First-principles data

Al4 As3 P1 in Cm, no. 8 was studied in GFN1-xTB (tight binding), where its speed of sound (longitudinal, polycrystalline) equals 5.555 km s⁻¹, its S-wave velocity of the polycrystalline material equals 2.940 km s⁻¹ and its Debye temperature from elastic wave velocities equals 351.7 K.
Within DFT-LDA, substitutional Cd on the Ga site (Cd_Ga) (site 3 of 4) in As2 Ga3 P1 in Cm, no. 8 (x_Cd = 5.56%) is found to have a theoretical largest energy gap near the Fermi level of 0.477 eV and a theoretical HOMO-LUMO energy gap ΔEHL of 0.000 eV.
Within PET-OMat-S (machine-learned potential), the (110) surface plane of B4 Os1 Ru1 in Pmm2, no. 25 (9.7 Å slab) is found to have a surface energy per unit area of 1.8 J/m².
As3 In4 P1 in P-43m, no. 215 was studied in DFT (PBE), where its crystal density equals 5.147 g/cc, its average nearest-neighbor distance ⟨dNN⟩ equals 2.633 Å, its unit cell dimension a equals 6.133 Å, its avg. distance from P to its 4 NNs equals 2.610 Å and its avg. distance from As to its 4 NNs equals 2.671 Å.